Q: What does r2SCAN give for slip by [100] on (010) in PdSi (Pnma) (between atomic planes 1.72 Å apart, axes b < a < c)?
A: The magnitude of the slip displacement vector is 5.583 Å.

Q: What does PBE0-D3(BJ)//ωB97X-D3(BJ) give for the gas-phase dissociation AlMe2(OtBu) → AlMe(OtBu) + CH3 (remark: not checked against measurements)?
A: The bond cleavage energy at 0 K is 3.37 eV.

Task: estimate the PBEsol result for NiBi2 (C2/m) (structure optimized with r2SCAN, axes chosen so that a > c > b).
Answer: constant-mean-free-path ρλ (harmonic mean over the three principal axes) 17.2 ×10⁻¹⁶ Ω m²

Task: estimate the PBEsol result for symmetric [1-210] tilt GB on the (10-15) plane in hcp Zr (remark: the same calculation in r2SCAN missed its lab check; may depend on the cell's size).
Answer: interfacial energy of the grain boundary 0.654 J/m²

Q: What does r2SCAN give for an O atom (bonded to 2 In and 2 Ga; 2.80 Å from the defect) at an O vacancy (charge 0; the missing O was bonded to 3 In and 1 Ga; nearest metals In at 1.9 Å, In at 2.0 Å, In at 2.5 Å, Ga at 2.5 Å and Ga at 2.9 Å) in a-InGaZnO4 (remark: such values missed their lab check; a learned potential made the glass; the sign means little, as η is near 1)?
A: The ¹⁷O QCC (C_Q) is -2.33 MHz and the electric-field-gradient (EFG) asymmetry η is 0.92.

Task: estimate the PBEsol on rescaled r2SCAN geometries (VASP) result for Se on Au's site at the intrinsic stacking fault on (111) in Au (Fm-3m) (relative to its site in the bulk) (remark: not checked against measurements).
Answer: E_seg (hexagonal stacking, 1.2 Å from the fault midplane) -0.089 eV and E_seg (cubic stacking, 3.6 Å from the fault midplane) -0.042 eV

Task: estimate the PBEsol on rescaled r2SCAN geometries result for a suspended (100)-oriented film, 0.76 nm in thickness, of rhodium metal (Fm-3m) (4 atomic layers thick, top surface covered by an ordered hydrogen overlayer at 6.9 atoms nm⁻²) (remark: functionals differ widely on its moments).
Answer: max. site magnetic moment 0.00 μB

Task: estimate the transition-state theory on HSE06-D3(BJ)//r2SCAN+rVV10 result for the reaction O-H* + Ru(EtCp)2 → O-Ru(EtCp)* + EtCpH (Ru(EtCp)2 = bis(ethylcyclopentadienyl)ruthenium) at a full inhibitor layer of ethanol (bound by EtOH + OH* → C2H5O* + H2O; 4.1 per nm²), less one molecule per cell, on a-TiO2 with a surface OH coverage of 4.1 per nm² (1.46 nm² supercell, gas pressure 10 Pa) (remark: not checked against measurements; one patch of a glass that a learned potential made; the separated products may be too high; with estimated vibrations).
Answer: −kB d ln k_des/d(1/T) of the gaseous product at 250 °C 1.27 eV and log10(k_des/s⁻¹) of the gaseous product at 250 °C 6.1

Q: What does r2SCAN ΔSCF on r2SCAN+rVV10 geometries give for an N atom (in C7H12HfNS; bonded to 2 C and Hf) of the adsorbed product of the step O-Hf(C5H5)(NMe2)2* + H2S → O-Hf(C5H5)(NMe2)(SH)* + HNMe2 (earlier: HfCp(NMe2)3 binds at O-H and loses NMe2 as HNMe2) on silanol-terminated SiO2 (α-cristobalite, (101) face) with 4.9 single ≡Si–OH sites per nm² (areal coverage of 0.61 per square nanometer) (remark: its lab check passed, but had no case like this; the product may have lower forms)?
A: The N 1s core-level binding energy (CLBE, from the surface's pre-adsorption vacuum level, aligned to one measured peak) is 403.42 eV.

Q: What does rev-vdW-DF2 give for MoOCl3* + Al* → MoOCl2* + AlCl* on Mo(110) (remark: this method puts whole depositions too far uphill)?
A: The ΔEr (each adsorbed species calculated separately) is -0.01 eV.

Task: estimate the transition-state theory on optB88-vdW//r2SCAN+rVV10 result for H2O adsorbed on a full inhibitor layer of butylamine (bound by BuNH2 + OH* → C4H10N* + H2O; 4.2 per nm²) on amorphous HfO2 with 6.7 OH per nm² (1.19 nm² cell, gas at 10 Pa) (remark: r2SCAN+rVV10 missed its lab check on layers' densities and losses; one patch of a glass that a learned potential made).
Answer: log10(θ) at adsorption-desorption equilibrium for the intact molecule, 250 °C, reactions ignored -5.1

Task: estimate the rev-vdW-DF2 result for the reaction IrCp(CO)2* → Ir(cyclo[CCHCHCHCH])(CO)2* + H* on Al/Ir-terminated IrAl(110) (remark: this method missed its lab check).
Answer: ETS − EIS, with the adsorbed reactant as initial state 0.68 eV and transition-state energy relative to the gas-phase reactant -2.19 eV